First-principles data

DD-r2SCANH+SOC predicts that ordered AlAs0.2Sb0.8 (#160) has a computed minimum vertical band gap of 1.083 eV.